r²SCAN predicts that HfNbTi4 (space group P21/m, monoclinic) has a net magnetic moment μ of 0.0 μB per atom. r²SCAN shifted to the HSE06 gap predicts that Hf4O12Pd3Sr (space group Im-3, cubic) has a long-wavelength refractive index of 2.24, an optical permittivity ε_opt of 5.02, a real part of the complex refractive index at 589 nm of 2.32, a Vd of 17, a threshold energy for direct absorption of 1 per micrometer of 3.06 eV and a calculated excess of the optical onset over the energy gap of 0.08 eV.